yttrium scandium nitride Y2ScN3 (P-3m1, No. 164) by r²SCAN => highest infrared-active longitudinal optical mode frequency 604 cm^-1
sodium lithium aluminum phosphide Na2LiAlP2 (Cmce, No. 64) by r²SCAN => root-mean-square displacement of aluminum atoms along a at 298 K 0.083 Å, b-axis RMS displacement of Al at 298 K 0.092 Å, rms displacement of Al along c at 298 K 0.085 Å, root-mean-square displacement of phosphorus atoms along a at 298 K 0.087 Å, b-axis RMS displacement of P at 298 K 0.092 Å, rms displacement of P along c at 298 K 0.090 Å
KFeH4P4O14 (P-1, No. 2) by r²SCAN+U+rVV10 => distance between the nearest hydrogen and oxygen atoms 1.01 Å, distance between the nearest phosphorus and oxygen atoms 1.50 Å, distance between the nearest iron and oxygen atoms 1.99 Å, distance between the nearest potassium and oxygen atoms 2.68 Å
BiRhSe (P213), holes by r²SCAN + spin-orbit coupling (remark: The undoped crystal's own electrons and holes change the coefficient by 10 μV/K or more up to 10¹⁸ per cm³ at 300 K, up to 10¹⁹ at 600 K and up to 10²⁰ at 900 K, and the second set's often at heavier doping and lower temperature too. Those values hang on the gap, and on giving electrons and holes the same relaxation time. r2SCAN usually makes a gap too narrow. HSE06 gives these bands a gap of 0.54 eV) => peak relaxation-time-normalized power factor at 300 K 15 ×10¹⁰ W/(m K² s), peak relaxation-time-normalized power factor at 600 K 39 ×10¹⁰ W/(m K² s), peak relaxation-time-normalized power factor at 900 K 52 ×10¹⁰ W/(m K² s)
strontium copper phosphide Sr2Cu6P5 (I4/mmm, No. 139) by r²SCAN => superconducting Tc for a Coulomb pseudopotential of 0.10 0.36 K, superconducting Tc for a Coulomb pseudopotential of 0.16 0.00 K
platinum chromium oxide PtCr2O8 (C2/m, No. 12) by r²SCAN+rVV10 => volume per atom 12.5 A^3/atom
calcium hafnium sulfide Ca6HfS8 (Fm-3m, No. 225), free holes by HSE06 + spin-orbit coupling => (PF/τ)_max (300 K, abs(S) ≥ 100 μV/K) 7.6 ×10¹⁰ W/(m K² s)
neodymium thulium sulfide NdTm3S6 (P21/m, No. 11) by r²SCAN => low-frequency dielectric constant 15.4
zinc nickel gallium oxide ZnNiGaO4 (C2/c, No. 15) by r²SCAN+U and HSE06 => strongest infrared line wavenumber 382 cm^-1, IR intensity of the most intense mode 718 km/mol, combined IR intensity of all vibrational modes 3512 km/mol, highest infrared-active longitudinal optical mode frequency 688 cm^-1
ordered Cd0.2Zn0.8Te (P3m1, No. 156) by r²SCAN+rVV10 => distance between the nearest zinc and tellurium atoms 2.63 Å, distance between the nearest cadmium and tellurium atoms 2.77 Å
scheelite-type hafnium(IV) silicate, calculated at 600 K by r²SCAN => cubic anharmonic force as a percentage of the harmonic force at classical thermal displacements 16, percentage contribution of four-phonon processes to the scattering of heat-carrying phonons 5, percentage contribution of tunneling to thermal conductivity 7
CdGaSbS (R3m, No. 160), calculated at 600 K by r²SCAN+rVV10 => phononic part of the thermal conductivity 5.1 W/m·K, κL (isotopically pure) 5.1 W/m·K, lattice thermal conductivity at a grain size of 100 nm 2.9 W/m·K, lattice contribution to the thermal diffusivity 3.3 mm²/s, isochoric heat capacity per unit volume 1.52 MJ/(m³ K), mode-heat-capacity-weighted average anharmonic linewidth as a percentage of frequency 2.5
Sr4Se3S (R-3m), at 600 K by r²SCAN+rVV10 => phonon frequency at which cumulative κ_lat reaches 50% of the total 66 cm^-1, phonon frequency at which cumulative κ_lat reaches 90% of the total 115 cm^-1
neodymium ruthenium silicide NdRuSi2 (P21/m, No. 11) by r²SCAN => ΔSC (no 4f moments) 0.17 meV, relative variation of the superconducting energy gap with 4f local moments excluded 66 %, λL (no 4f moments) 65 nm, superconducting coherence length without 4f magnetic moments 410 nm, phonon-enhanced Sommerfeld coefficient 5.8 mJ/(K² mol of formula units), Fermi-level density of states g(EF) summed over spin 0.42 per eV per atom
aluminum molybdenum oxide AlMoO3 (P21/m, No. 11), calculated at 600 K by r²SCAN+U => median phonon group velocity (heat-carrying modes, minimum-κ direction) 2.3 km s⁻¹, median phonon scattering time for heat-carrying modes in the direction of poorest heat conduction 17 ps
Rb2P2S6 (Immm, No. 71), free holes by r²SCAN + spin-orbit coupling => peak relaxation-time-normalized power factor at 300 K 14 ×10¹⁰ W/(m K² s), peak relaxation-time-normalized power factor at 600 K 25 ×10¹⁰ W/(m K² s), peak relaxation-time-normalized power factor at 900 K 34 ×10¹⁰ W/(m K² s)
TiGeMoO6 (P-31c, No. 163), calculated at 300 K by r²SCAN+U => cubic anharmonic force as a percentage of the harmonic force at classical thermal displacements 13, percentage contribution of four-phonon processes to the scattering of heat-carrying phonons 4, percentage contribution of tunneling to thermal conductivity 8
Ag2CdGeS4 (Pna21, No. 33) by r²SCAN (remark: signs depend on the cell's orientation) => piezoelectric coefficient e15 0.20 C m⁻², piezoelectric coefficient e24 0.20 C m⁻², piezoelectric coefficient e31 0.27 C m⁻², piezoelectric coefficient e32 0.23 C m⁻², piezoelectric coefficient e33 -0.41 C m⁻²
PtP2S6 (C2) by r²SCAN => powder d_eff 48.5 pm/V, largest second-harmonic generation d coefficient for all-parallel polarisations 72.7 pm/V, Miller's delta 0.119 pm/V
ordered In0.75Ga0.25Sb (P-43m, No. 215), In(3d) photoemission peak, reference: indium, in space group 139 by r²SCAN => binding energy EB (E_VBM = 0) 444.11 eV, core-level ΔEb 0.21 eV, initial-state contribution to the core-level shift -0.15 eV, BE shift due to core-hole screening 0.36 eV
Ba3FeTa2O9 (C2/m) by r²SCAN+U => hull distance 0.0 meV atom⁻¹, calculated density 7.77 g cm⁻³, formation energy per atom including spin-orbit coupling -3.180 eV per atom
zinc tin oxide ZnSn2O5 (Cmcm, No. 63) by r²SCAN => hull distance 85 meV atom⁻¹, E_coh 4.50 eV per atom, calculated density 6.08 g cm⁻³, formation energy per atom including spin-orbit coupling -1.720 eV per atom
SrTa2N4 (Cmcm) by r²SCAN => E_f -1.31 eV per atom
tungsten monohydride (P63/mmc, No. 194), free holes by r²SCAN + spin-orbit coupling (remark: The undoped crystal's own electrons and holes change the coefficient by 10 μV/K or more up to 10²¹ per cm³ at 300 K, up to 10²¹ at 600 K and up to 10²¹ at 900 K, and the second set's often at heavier doping and lower temperature too. Those values hang on the overlap, and on giving electrons and holes the same relaxation time. r2SCAN can close a real gap) => peak relaxation-time-normalized power factor at 300 K 0.41 ×10¹⁰ W/(m K² s), peak relaxation-time-normalized power factor at 600 K 0.77 ×10¹⁰ W/(m K² s), peak relaxation-time-normalized power factor at 900 K 1.1 ×10¹⁰ W/(m K² s)
yttrium indium vanadium oxide YInV2O8 (I-4m2, No. 119) by r²SCAN (remark: signs depend on the cell's orientation) => SHG coefficient d31 -0.14 pm/V
orthorhombic zinc(II) chloride, calculated at 300 K by r²SCAN+rVV10 => lattice thermal conductivity along the a axis within a single 100 nm grain 0.83 W/m·K, grain-interior phonon thermal conductivity parallel to b at 100 nm grain size 0.68 W/m·K, intragranular κ_lat along the c axis (grain size 100 nm) 0.90 W/m·K
Li2La2Ti3O10 (I4/mmm) by r²SCAN => electronic dielectric constant 5.05, ε0 − ε∞ 102, RI 2.25, birefringence 0.116, reflectance in the transparent region below the gap 0.148, αel 26.8 Å³ per formula unit
yttrium molybdenum oxide Y6MoO12 (R-3, No. 148), calculated at 600 K by r²SCAN => lattice contribution to the thermal conductivity parallel to a 2.0 W/m·K, b-axis lattice thermal conductivity 2.0 W/m·K, κph ∥ c 2.5 W/m·K
L21 Ni2TiGa by r²SCAN => phonon cutoff frequency 278 cm^-1, average phonon wavenumber 175 cm^-1, Debye temp. (from avg. phonon frequency) 336 K, width of the largest phonon bandgap 22 cm^-1, vibrational zero-point energy 32.5 meV atom⁻¹, constant-volume specific heat capacity at 298 K 0.397 J/g·K
barium molybdenum oxide BaMoO3 (C2221, No. 20) by r²SCAN+U => net spin moment 0.00 Bohr magnetons per atom
thallium thulium selenide TlTmSe2 (R-3m, No. 166), calculated at 300 K by r²SCAN+rVV10 => upper cut-off frequency enclosing 50% of the integrated spectral thermal conductivity κ(ω) for 100 nm grains 55 cm^-1, upper cut-off frequency enclosing 90% of the integrated spectral thermal conductivity κ(ω) for 100 nm grains 149 cm^-1
Co2FeGa intermetallic (Fm-3m, No. 225) by r²SCAN => average on-site harmonic force constant for cobalt 182 N/m, average on-site harmonic force constant for iron 178 N/m, average on-site harmonic force constant for gallium 177 N/m